First-principles data

Within DFT (LDA), GeGa2Te4 (space group R-3m, rhombohedral) is found to have a bulk modulus B of 40 GPa.
Within PET-OMAD-S (machine-learned potential), SrCa2AgN (space group P4/mmm, tetragonal) is found to have a bulk modulus B of 46 GPa.
TiNbWN3 (space group P-6, hexagonal) was studied in MACE-MPA-0 (machine-learned potential), where its bulk modulus B equals 358 GPa.
beta-Ti3Au was studied in PET-OMAD-S (machine-learned potential), where its bulk modulus B equals 135 GPa.
Within SevenNet-0 (machine-learned potential), LaMn2AlGaB (space group P4mm, tetragonal) is found to have a bulk modulus B of 121 GPa.
Within PET-MAD-S 1.6 (machine-learned potential), TiVTa6 (space group P4/mmm) is found to have a bulk modulus B of 138 GPa.
Within DFT-PBEsol, Ba3BSbO3 (space group P63/mmc, hexagonal) is found to have a bulk modulus B of 49 GPa.
CdHg2Zn2Te5 (space group I-4m2, tetragonal) was studied in MACE-MPA-0 (machine-learned potential), where its bulk modulus B equals 38 GPa.
SrAgSi3 (space group I4mm) was studied in DFT-PBEsol, where its bulk modulus B equals 81 GPa.
LaCuAl (space group P-62m, hexagonal) was studied in DFT-PBEsol, where its bulk modulus B equals 73 GPa.
Within HISS+SOC, Ca5Bi2O2 (space group P4/mmm, tetragonal) is found to have a bulk modulus B of 55 GPa.
Within DFT-PBEsol, Fe4RuIrAl6 (space group I4/mmm, tetragonal) is found to have a bulk modulus B of 198 GPa.
HfZrSnN (space group P-6m2) was studied in DFT-PBEsol, where its bulk modulus B equals 155 GPa.
Ba2MgCu (space group R3m) was studied in DFT-PBEsol, where its bulk modulus B equals 14 GPa.
LiAgLuBiTe4 (space group P2/m, monoclinic) was studied in PET-MAD-S 1.6 (machine-learned potential), where its bulk modulus B equals 41 GPa.
BaLaAl2Ge2 (space group P-3m1, trigonal) was studied in PET-OMat-S (machine-learned potential), where its bulk modulus B equals 54 GPa.
Within optB88-vdW, KSnBrI2 (space group P21/m, monoclinic) is found to have a bulk modulus B of 14 GPa.
MgHgZn3S5 (space group R3m, rhombohedral) was studied in PET-MAD-S 1.6 (machine-learned potential), where its bulk modulus B equals 66 GPa.
As4Se3 (space group R-3m, rhombohedral) was studied in vdW-DF3-opt1, where its bulk modulus B equals 52 GPa.
Rh2Cu3 (space group I4/mmm, tetragonal) was studied in DFT-PBEsol, where its bulk modulus B equals 207 GPa.
BaLaCu2As2 (space group P-3m1, trigonal) was studied in DFT-PBEsol, where its bulk modulus B equals 76 GPa.
Ca2PdO4 (space group Cmmm, orthorhombic) was studied in MACE-MPA-0 (machine-learned potential), where its bulk modulus B equals 94 GPa.
Within DFT-PBEsol, ZrWMo2 (space group Fm-3m, cubic) is found to have a bulk modulus B of 232 GPa.
L12 ZrPt3 was studied in PET-OMAD-S (machine-learned potential), where its bulk modulus B equals 219 GPa.
Cu4Si (space group Cmmm, orthorhombic) was studied in DFT-PBEsol, where its bulk modulus B equals 143 GPa.
Within DFT-PBEsol, YV2Ge2 (space group I4/mmm, tetragonal) is found to have a bulk modulus B of 131 GPa.
Within DFT-PBEsol, La2CF2 (space group P-3m1, trigonal) is found to have a bulk modulus B of 101 GPa.
Within PET-OMat-S+D3(BJ) (machine-learned potential), InAl6P4Sb3 (space group Cm, monoclinic) is found to have a bulk modulus B of 66 GPa.
Within PET-OMAD-S (machine-learned potential), BaCdPb (space group P63/mmc, hexagonal) (remark: doubtful: it relaxed to a cell whose proportions differ from the given one's by over 8%) is found to have a bulk modulus B of 26 GPa.
Within PET-OMat-S (machine-learned potential), PtHgF6 (space group R-3, rhombohedral) is found to have a bulk modulus B of 25 GPa.
LuTeCl (space group P4/nmm, tetragonal) was studied in DFT-r2SCAN, where its bulk modulus B equals 70 GPa.
Ba4SSe3 (space group Cmmm, orthorhombic) was studied in PET-OMAD-S+D3(BJ) (machine-learned potential), where its bulk modulus B equals 44 GPa.